[r²SCAN] InSiP3 [Pnma], at 600 K: phonon frequency at 50% of cumulative κ_lat (grain size 100 nm) = 100 cm-1, phonon frequency at 90% of cumulative κ_lat (grain size 100 nm) = 243 cm-1
[PBEsol + spin-orbit coupling] ThRuSi3 [I4mm, #107]: plasma energy ħω_p = 3.6 eV, v_F,rms = 0.47 ×10⁶ m/s, Fermi-level density of states g(E_F) summed over spin = 0.38 per eV per atom, λ = 0.38, transport electron-phonon coupling constant = 0.37, median phonon energy weighted by α_tr²F(ω)/ω = 19 meV
[HSE06] Te2O5 [P21, #4], XPS O 1s signal: binding energy below the valence band edge = 527.52 eV
[r²SCAN+rVV10] B1 PbSe: spontaneous polarization P_s = 0.0 μC cm⁻²
[PBEsol + spin-orbit coupling] ScIr2In [P4/mmm]: SC transition temperature (mu star = 0.10) = 0.00 K, SC transition temperature (mu star = 0.16) = 0.00 K
[r²SCAN] La2CuInS5 [Pnma, #62]: root-mean-square displacement of La along one axis at 298 K = 0.085 Å, root-mean-square displacement of Cu along one axis at 298 K = 0.131 Å, root-mean-square displacement of In along one axis at 298 K = 0.098 Å, root-mean-square displacement of S along one axis at 298 K = 0.091 Å
[r²SCAN] RbUO3Cl [P21/m, #11], at a temperature of 300 K: κ_L ∥ a (within one 100 nm grain) = 0.54 W/(m·K), intragrain lattice thermal conductivity along b for a grain size of 100 nm = 2.0 W/(m·K), single-grain lattice thermal conductivity κ_l (c axis, 100 nm grain) = 0.33 W/(m·K)
[r²SCAN+rVV10 and HSE06] Eu4OCl6 [P63mc, #186]: low-frequency dielectric constant = 8.0
[r²SCAN] K4Li2TiGe4O13 [P4nc, #104]: upper bound on the polarization switching barrier = 139 meV atom⁻¹, upper bound on the polar well depth = 139 meV atom⁻¹, upper limit of the intrinsic coercive field = 113 MV/cm, energy of the nonpolar reference structure relative to the polar phase = 139 meV atom⁻¹
[r²SCAN] KSH [P21/m, #11]: potassium phonon band centre = 105 cm-1, hydrogen phonon band centre = 1102 cm-1, sulfur phonon band centre = 143 cm-1
[r²SCAN + spin-orbit coupling] Ba2SrB6O12 [R-3c, #167], electron carriers: thermopower S with 1e+18 carriers/cm³ at 900 K = -567 μV/K, thermopower S with 1e+19 carriers/cm³ at 900 K = -370 μV/K, thermopower S with 1e+20 carriers/cm³ at 900 K = -183 μV/K
[r²SCAN+U and HSE06] huntite-type ErFe3(BO3)4 [R32, #155]: maximum e_33 over all directions = 0.79 C m⁻², longitudinal piezoelectric d constant maximised over direction = 7.3 pC/N, maximum shear piezoelectric charge constant = 17.8 pC/N, hydrostatic charge coefficient d_h (absolute value) = 0.0 pC/N, longitudinal g_max = 56.1 mV m/N, square of the maximum thickness-mode electromechanical coupling factor = 1.5 %